Simulation summary

Crystal & Space group & Case & Method & Result & experiment \\
\hline
zinc-blende InSb & F-43m & (110) surface, 14.1 Å film & PBE+D3(BJ) & ionization energy 4.52 eV & ionisation energy = 4.77 eV (single crystal, (110) face, 300 K, p-type, 5e14 cm-3, photoelectric emission) \\
ZrSiC2 & R3m & B substituting for C (next to 1 Si), under +3.6% of biaxial strain in the (0001) plane (on the ordered crystal's own axes), 1 in 14 & HSE06 hybrid DFT & theoretical widest gap near the Fermi level 1.106 eV; theoretical gap between filled and empty levels 0.000 eV; net spin moment of the cell 1 μB; largest spin moment on one atom 0.265 μB & - \\
Sc$_{2}$InN$_{3}$ & I4/mmm & Si incorporated on the N sublattice (next to 4 In and 2 Sc), on 1 of 15 sublattice sites & DFT (PBEsol) & largest spin moment on one atom 0.201 μB & - \\
zinc-blende gallium mononitride & - & (110)-oriented surface, d$_{slab}$ = 9.5 Å & PBE0@PBE & theoretical band gap 3.53 eV & bulk GaN (zincblende, F-43m): band gap = 3.3 eV (0 K, direct) \\